Simulation summary

| formula | symmetry | case | functional | remark | result |
|---|---|---|---|---|---|
| 4H-SiC | P63mc | C on Si's site next to Mg on Si's site, on the hexagonal site of Si and the quasi-cubic site of Si, net spin 3 μB at charge +1 and 2 μB at charge 0 | DFT-HSE06 | the spin is unsure | mass-weighted displacement ΔQ between the charge states (+1/0) 0.83 amu^½ Å; largest displacement of an atom between the charge states (+1/0) 0.09 Å |
| wurtzite GaN | P6_3mc | pair made of substitutional Mn on the Ga site and a N vacancy, net magnetization 5 μB (q = 0), 4 μB (q = -1) | DD-r2SCAN | - | mass-weighted displacement ΔQ between the charge states (0/-1) 2.82 amu^½ Å; largest displacement of an atom between the charge states (0/-1) 0.21 Å |
| cubic GaSb | - | substitutional O on the Sb site, net magnetization 0 μB (q = +1), 1 μB (q = 0) | DFT-r2SCAN | one charge is never the lowest (negative U) | mass-weighted displacement ΔQ between the charge states (+1/0) 5.30 amu^½ Å; largest displacement of an atom between the charge states (+1/0) 0.57 Å |
| Ga1 In1 O4 Zn1 | P2/m | pair made of substitutional Si on the Ga site and an In vacancy, cation-ordered model, 6-fold O-coordinated In site, mean neighbour distance 2.19 Å, spin moment 1 μB at charge -1 and 0 μB at charge -2 | DFT-r2SCAN | - | mass-weighted displacement ΔQ between the charge states (-1/-2) 1.04 amu^½ Å; largest displacement of an atom between the charge states (-1/-2) 0.06 Å |